compound & space group & system & functional & remark & result \\
\hline
3C-SiC & - & Mg substitutional on C, neutral, Mg relaxed off the site, like an interstitial beside a vacancy, 1e20 defects/cm³ & PBEsol (partly with r2SCAN force constants) + T-matrix and Boltzmann transport & the same calculation in r2SCAN missed its lab check; may not be converged in the phonon mesh; from a small supercell, whose images affect the defect strongly & lattice thermal conductivity κL at 300 K for a boundary mean free path of 20 nm 23.7 W/m-K; lattice thermal conductivity κL at 300 K for a boundary mean free path of 100 nm 42.9 W/m-K; lattice thermal conductivity κL at 300 K for a boundary mean free path of 1000 nm 64.2 W/m-K \\
beta-Ga2O3 & C2/m, monoclinic & Ce substitutional on Ga, octahedral Ga site, charge +1, no free-carrier scattering, 1e20 defects/cm³, averaged over directions & PBEsol (partly with r2SCAN force constants) + T-matrix and Boltzmann transport & the same calculation in r2SCAN missed its lab check on dopants that give free carriers & LTC at 300 K with the defect modelled solely by its mass difference ΔM 15.7 W/m-K \\